DFT results

- tetragonal gallium telluride Ga2Te5 in I4/m, no. 87, Ge replacing Te (Ge_Te) (4-fold site), 1 out of 20: hybrid DFT (HSE06) substitutional energy 0.54 eV
- rhombohedral lutetium copper oxide LuCuO2 in R-3m, no. 166, (11-20) surface, thickness t = 3.4 Å: AM05 (remark: doubtful: it includes the strain energy of another functional's geometry) surface energy 0.89 J/m2